When I4Sb4Se3Te (P3m1) is calculated with TM, the electron effective mass is 1.34 m0. When C6Cl8O4 (P-1) (at 3 GPa) is calculated with r2SCAN+D4 (remark: doubtful), the electron effective mass is 5.29 m0. When Ca3O8V2 (C2/m) (-2.25% uniaxial strain along [010], other dimensions held) is calculated with PBEsol, the electron effective mass is 1.88 m0. We ran r2SCAN on MgTiO3 (Cmcm) and found that its electron effective mass is 1.21 m0. When BaSrHfS4 (Cmmm) is calculated with rev-vdW-DF2 (remark: doubtful), the electron effective mass is 0.25 m0. When CdI2-type SiS2 (P-3m1) (+4.5% shear strain between [0001] and [11-20]) is calculated with HSE06+D3, the electron effective mass is 0.37 m0. When B4Ca2GaO14Sc3 (R3) is calculated with PBEsol, the electron effective mass is 0.66 m0. We ran rev-vdW-DF2 on PtS4Sn (C2/m) and found that its electron effective mass is 0.58 m0. When Ga2Se2Te (I41md) (+1.5% biaxial strain in the (001) plane) is calculated with r2SCAN+D3(BJ) (remark: doubtful), the electron effective mass is 0.44 m0. We ran LDA+U on Ca2S3Zn (P-3m1) and found that its electron effective mass is 0.48 m0. We ran r2SCAN+D3(BJ) on C8H6Se2 (P21/c) (at 2 GPa) (remark: doubtful: two programs disagree under rVV10) and found that its electron effective mass is 1.85 m0. When S2Sb2Se (R-3m) is calculated with r2SCAN+D4, the electron effective mass is 0.20 m0. We ran rev-vdW-DF2 on YAlCl6 (C2) (remark: doubtful) and found that its electron effective mass is 1.23 m0. We ran WC on K2NbVS4 (P-6m2) (remark: doubtful: the gap is so narrow that the bands may be inverted) and found that its electron effective mass is 0.88 m0. When Br3CF3Ge (C2/m) (at 3 GPa) is calculated with rVV10, the electron effective mass is 1.39 m0. We ran HSE06+D3(BJ) on BrClFH3Pb (Pnma) (on the lattice of SnH3BrClF) and found that its electron effective mass is 1.48 m0. When tungstenite (S2W) (P63/mmc) is calculated with rev-vdW-DF2, the electron effective mass is 0.53 m0. When AlGaS4Zn (I-4) (+2.4% biaxial strain in the (001) plane) is calculated with r2SCAN, the electron effective mass is 0.27 m0. We ran r2SCAN on K2TeBr4I2 (C2/m) (-3% biaxial strain in the (010) plane) and found that its electron effective mass is 0.53 m0. We ran HLE16 on HfS3Se3Zr2 (Cm) (remark: doubtful) and found that its electron effective mass is 0.79 m0. When AlAsIn3P3 (P3m1) (-2.25% biaxial strain in the (0001) plane, other dimensions held) is calculated with HSE06, the electron effective mass is 0.12 m0. When La3Lu2O9Y (P3m1) (-3% biaxial strain in the (10-10) plane) is calculated with PBEsol, the electron effective mass is 1.64 m0. When PbMg5Se4Te2 (P3m1) is calculated with HSE06, the electron effective mass is 0.86 m0. When Ag2HfSe3 (C2/m) is calculated with r2SCAN, the electron effective mass is 1.88 m0.